Simulation summary

- reaction Ta(N(CH3)2)(NH2)* → Ta(N(CH3)2)* + NH2* on N-terminated ε-TaN(10-11): rev-vdW-DF2 transition-state Ta–N bond length for the bond being broken 3.26 Å, ν‡ (magnitude of the imaginary frequency, fixed slab) 145 cm^-1, net charge on the adsorbate at the saddle point (Bader partitioning) -0.44 e, ZPE difference between transition state and initial state -0.04 eV